First-principles data

HSE06-D3(BJ)//r2SCAN+rVV10 run on Cu2O(100) with 5.6 bridging OH per nm² (a model of copper's native oxide), reaction C6H6N* + H2O → aniline + OH* at a full inhibitor layer of aniline (bound by aniline + OH* → C6H6N* + H2O; 4.2 per nm²), 1.43 nm² cell (remark: r2SCAN+rVV10 missed its lab check on layers' densities and losses) finished: reaction energy (from the separated reactants to the separated products) = 0.76 eV
r2SCAN+rVV10//rev-vdW-DF2 run on AlBrI₃* → AlI₃* + Br* on the Al-terminated Al₃Ti(110) surface (remark: this method puts whole depositions too far uphill) finished: reaction energy (each species adsorbed separately) = -0.96 eV
r2SCAN+rVV10//rev-vdW-DF2 run on splitting of Co(CO)₂* into Co(CO)* + CO* on the mixed cobalt/silicon-terminated CoSi(100) surface (remark: this method puts whole depositions too far uphill; the energy of spin polarization is rev-vdW-DF2's; the slab's lower magnetic state isn't used) finished: reaction energy (each species adsorbed separately) = 0.05 eV
rev-vdW-DF2//r2SCAN+rVV10 run on pristine TiN(100), reaction HfCp2Me2 → Hf(C5H5)2Me* + Me* (HfCp2Me2 = bis(cyclopentadienyl)dimethylhafnium), 1.16 nm² periodic slab model (remark: not checked against measurements) finished: reaction energy (from the separated reactants to the adsorbed products) = 0.01 eV
rev-vdW-DF2 run on the reaction CN* → C* + N* on Si-terminated C54-TiSi2(111) (remark: not checked against measurements; the surface itself rearranges) finished: reaction energy (each species adsorbed separately) = -1.22 eV
r2SCAN+rVV10 run on Si(100)-(2×1), with one F on each dimer atom, etch step (*Ge)2SiF2 → the surface without it + SiF2(g) (SiF2 leaving; once the site has reacted with 1 F2; Ge in place of two of the site's Si neighbours), 1.18 nm² cell (remark: this method missed its lab check on desorption) finished: reaction energy (to the separated products) = 2.97 eV, desorption energy of the gaseous product = 0.54 eV
rev-vdW-DF2 run on the reaction SiFI2* → SiI2* + F* on Si-terminated tetragonal WSi2(112) (remark: not checked against measurements; the surface itself rearranges; a pose with a barely broken bond is lower) finished: reaction energy (each species adsorbed separately) = -0.33 eV
rev-vdW-DF2 run on splitting of CH₃N(C)CHCH₂N(CH₂)CH₂* into CH₃N(C)CHCH₂* + CH₂NCH₂* on the mixed aluminum/cobalt-terminated CoAl(110) surface (remark: not checked against measurements) finished: reaction energy (each species adsorbed separately) = -0.56 eV
RPBE//rev-vdW-DF2 run on dissociation step CF₃CO(ad) → CF₃(ad) + CO(ad) on Rh(111) precovered with 4.0 × 10¹⁴ CO/cm², periodic surface cell of 1.01 square nanometres (remark: not checked against measurements) finished: reaction energy (each species adsorbed separately) = -0.80 eV
RPBE//rev-vdW-DF2 run on reaction CHC* → CH* + C* on Ru(0001) precovered with 3.9 CN per nm², periodic surface cell of 1.02 square nanometres (remark: not checked against measurements) finished: reaction energy (each species adsorbed separately) = 0.00 eV
r2SCAN+rVV10 run on Mo (110), bare, reaction Ru(tmm)(CO)3 → Ru(tmm)(CO)2* + CO* (Ru(tmm)(CO)3 = tricarbonyl(trimethylenemethane)ruthenium) at a full inhibitor layer of acetic acid (bound by AcOH → C2H3O* + O* + ½ H2; 3.9 per nm²), 1.54 nm² periodic slab model (remark: not checked against measurements) finished: reaction energy (from the separated reactants to the adsorbed products) = -0.65 eV
rev-vdW-DF2 on r2SCAN+rVV10 geometries run on amorphous-phase GeO₂, reaction Ge-O + HF → Ge-F + H-O of one molecule with one Ge-O bond, at one 1.76 Å bond picked as typical, with the attacked Ge bonded to O at 1.74, O at 1.76, O at 1.76 and O at 1.77 Å, and the leaving O to 2 Ge at an angle of 126° to the bond (remark: the same calculation in r2SCAN+rVV10 missed its lab check on reaction energies; a learned potential made the glass; the attacked bond doesn't fully break) finished: reaction energy (from the free gas and the empty glass, negative if favourable) = 0.11 eV
rev-vdW-DF2//r2SCAN+rVV10 run on a-SiO₂ with an OH site density of 4.1 sites/nm², reaction C2H2N3* + H* → triazole at a full inhibitor layer of 1,2,4-triazole (bound by triazole + OH* → C2H2N3* + H2O; 3.4 per nm²), 1.45 nm² periodic slab model (remark: r2SCAN+rVV10 missed its lab check on layers' densities and losses; one patch of a glass that a learned potential made; the slab has a lower form) finished: reaction energy (to the separated products) = 1.86 eV
rev-vdW-DF2 run on Si₃H₈* → SiH₃SiH₂SiH₂* + H* on the Si-terminated NbSi₂(10-12) surface (remark: not checked against measurements) finished: reaction energy (each species adsorbed separately) = -0.78 eV
optB88-vdW//rev-vdW-DF2 run on the reaction AlH(N(CH3)2)* → Al(N(CH3)2)* + H* on Al-terminated θ-CuAl2(001) (remark: this method puts whole depositions too far uphill) finished: reaction energy (each species adsorbed separately) = 0.54 eV
RPBE//rev-vdW-DF2 run on HCl_ads → Cl_ads + H_ads on NiSi₂(111), Si-terminated (remark: not checked against measurements) finished: reaction energy (each species adsorbed separately) = -1.24 eV
optB88-vdW//r2SCAN+rVV10 run on bare Co(0001), reaction Mo(NMe2)4 → C8H23MoN4* + H* (by C-H scission; Mo(NMe2)4 = tetrakis(dimethylamido)molybdenum), 0.84 nm² cell (remark: not checked against measurements) finished: reaction energy (from the separated reactants to the adsorbed products, with the surface annealed) = -3.06 eV
r2SCAN+rVV10//rev-vdW-DF2 run on surface reaction CH₃NH(a) → CH₂NH(a) + H(a) on the N termination of ε-TaN(10-11) (remark: not checked against measurements) finished: reaction energy (each species adsorbed separately) = -0.98 eV
r2SCAN+rVV10//rev-vdW-DF2 run on reaction of surface-bound MoCl₄ with one hydrogen adatom that leaves MoCl₃ and HCl adsorbed on the Mo/N-terminated (001) face of beta-phase Mo₂N (remark: this method puts whole depositions too far uphill; may include the slab's own magnetism) finished: reaction energy (each species adsorbed separately) = 2.61 eV
RPBE//rev-vdW-DF2 run on the reaction CH3NHCH2CH2* → CH3NHCH2CH* + H* on Ni(111) (remark: not checked against measurements) finished: reaction energy (each species adsorbed separately) = 0.02 eV
RPBE//rev-vdW-DF2 run on Ir(CH₂CHCH₂)(CH₂CHCH)* → Ir(CH₂CHCH₂)* + CH₂CHCH* on Ir(111) (remark: this method puts whole depositions too far uphill) finished: reaction energy (each species adsorbed separately) = -0.21 eV
r2SCAN+rVV10 run on a-TiO₂ with an OH site density of 4.1 sites/nm², reaction Mo(cht)(CO)3 → Mo(cht)(CO)2* + CO (Mo(cht)(CO)3 = tricarbonyl(cycloheptatriene)molybdenum), 1.46 nm² periodic slab model (remark: not checked against measurements; one patch of a glass that a learned potential made) finished: reaction energy (from the separated reactants to the adsorbed products) = 0.06 eV, reaction energy (from the separated reactants to the separated products) = 0.29 eV, desorption energy of the gaseous product = 0.23 eV
HSE06-D3(BJ)//r2SCAN+rVV10 run on a-Al₂O₃ with an OH site density of 7.2 sites/nm², reaction [C2H5O]* + MoCl5 → Cl* + [C2H5O]MoCl4 at a full inhibitor layer of ethanol (bound by EtOH + OH* → C2H5O* + H2O; 5.4 per nm²), 1.11 nm² periodic slab model (remark: not checked against measurements; one patch of a glass that a learned potential made; the slab has a lower form) finished: reaction energy (from the separated reactants to the separated products) = -0.52 eV
rev-vdW-DF2 run on reaction Si₃H₈* → SiH₃SiH₂* + SiH₃* on Si-terminated MnP-type RhSi(011) (axes b < a < c) (remark: not checked against measurements; an adsorbate has partly split) finished: reaction energy (each species adsorbed separately) = -1.73 eV